Calculated properties

Task: estimate the r2SCAN with HSE06's shift result for a-La0.29Hf0.26Al0.24Zr0.21O1.583N0.101 (remark: a learned potential made the glass).
Answer: calculated Tauc gap 4.421 eV and refractive index at 633 nm 2.052

Q: What does HSE06 give for holes trapped by the film itself in amorphous ZrO2 (remark: this method failed its lab check; a learned potential made the glass)?
A: The standard deviation over sites of the transition level above valence band (+2/+1) is 0.25 eV, the standard deviation over sites of the transition level above valence band (+1/0) is 0.06 eV and the standard deviation over sites of the transition level above valence band (+2/0) is 0.14 eV.

Q: What does r2SCAN+rVV10 give for amorphous 95.3HfO2·4.7La2O3 (remark: a learned potential made the glass)?
A: The harmonic heat capacity (100 K) is 0.118 J/(g K), the harmonic heat capacity (150 K) is 0.174 J/(g K), the harmonic heat capacity (200 K) is 0.217 J/(g K), the harmonic heat capacity (250 K) is 0.250 J/(g K), the harmonic heat capacity (300 K) is 0.274 J/(g K) and the harmonic heat capacity (400 K) is 0.304 J/(g K).

Task: estimate the r2SCAN+rVV10 result for a-Hf0.52Sc0.48O1.091N0.446 (remark: a learned potential made the glass).
Answer: density 7.17 g/cm³

Q: What does a learned potential give for amorphous Si51Al49 oxynitride with 34% N?
A: The density is 2.799 g/cm³, the number density is 83.412 atoms/nm³ and the mean coordination of the cations is 4.144.

Task: estimate the r2SCAN with HSE06's shift result for amorphous Si51Al49 oxynitride with 12% N (remark: a learned potential made the glass).
Answer: calculated Tauc gap 5.883 eV and refractive index at 633 nm 1.638

Task: estimate the r2SCAN+rVV10 result for a-Si73C14H13 (density 2.281 g/cm³) (remark: a learned potential made the glass).
Answer: Cahill-Pohl minimum thermal conductivity at 300 K 1.2 W/(m K), Cahill-Pohl minimum thermal conductivity at high temperature 1.5 W/(m K), longitudinal speed of sound 7.75 km/s and transverse speed of sound 4.62 km/s

Task: estimate the r2SCAN+rVV10 result for amorphous 68.4SnO2·18.4Ga2O3·13.2In2O3 (remark: a learned potential made the glass).
Answer: harmonic heat capacity (500 K) 0.464 J/(g K) and harmonic heat capacity (600 K) 0.480 J/(g K)

Q: What does r2SCAN+rVV10 give for a-Ge18As41Te41 (remark: a learned potential made the glass; this method failed its lab check; its conductivities tend to be low)?
A: The Allen-Feldman thermal conductivity (600 K) is 0.134 W/(m K).

Task: estimate the r²SCAN result for amorphous 74.3ZnO·14.3In2O3·11.4SnO2 (remark: a learned potential made the glass).
Answer: static dielectric constant 14.335

Task: estimate the r²SCAN result for a-Co62B13P25 (remark: a learned potential made the glass).
Answer: density 7.317 g/cm³, mean coordination 11, mean bond length 2.391 Å and formation energy -0.177 eV/atom

Task: estimate the r2SCAN+rVV10 result for a-Si60C40 (at.%, density 2.266 g/cm³) (remark: a learned potential made the glass; this method failed its lab check; its conductivities tend to be low).
Answer: Allen-Feldman thermal conductivity (100 K) 0.385 W/(m K), Allen-Feldman thermal conductivity (150 K) 0.568 W/(m K), Allen-Feldman thermal conductivity (200 K) 0.687 W/(m K), Allen-Feldman thermal conductivity (250 K) 0.764 W/(m K), Allen-Feldman thermal conductivity (400 K) 0.876 W/(m K) and Allen-Feldman thermal conductivity (500 K) 0.908 W/(m K)